Computed values

According to LDA, Th2S3 [Pnma] has a net spin moment of 0.00 Bohr magnetons per atom.

At the vdW-DF3-opt2 level, double perovskite cesium sodium iron chloride [Fm-3m] (remark: in its own antiferromagnetic order) shows a net spin moment of 0.00 Bohr magnetons per atom.

At the RPBE level, MnGeP2 (manganese germanium phosphide) [I-42d] (remark: in its own antiferromagnetic order) shows a net spin moment of 0.00 Bohr magnetons per atom.

At the r2SCAN level, L12 Rh3Th shows a net spin moment of 0.00 Bohr magnetons per atom.

According to vdW-DF3-opt2, tetragonal gadolinium dicarbide (remark: in its own antiferromagnetic order) has a net spin moment of 0.00 Bohr magnetons per atom.

At the PBE+D3 level, Eu9MgB20O41S2 [P63/m] shows a net spin moment of 0.78 Bohr magnetons per atom.

According to revTPSS, ZnCr2O4 [Fd-3m] (remark: in its own antiferromagnetic order) has a net spin moment of 0.00 Bohr magnetons per atom.

According to PBEsol, V4O7 (tetravanadium heptoxide) [P-1] has a net spin moment of 0.55 Bohr magnetons per atom.

At the r²SCAN+rVV10 level, F6GdK3 [P21/c] shows a net spin moment of 0.70 Bohr magnetons per atom.

According to r²SCAN+rVV10, Ba4Ru3O10 [Cmce] (remark: in its own antiferromagnetic order) has a net spin moment of 0.00 Bohr magnetons per atom.

At the optB86b-vdW level, MnNi [P4/mmm] (remark: in its own antiferromagnetic order) shows a net spin moment of 0.00 Bohr magnetons per atom.

According to B3LYP, triclinic cupric tungstate [P-1] (remark: in its own antiferromagnetic order) has a net spin moment of 0.00 Bohr magnetons per atom.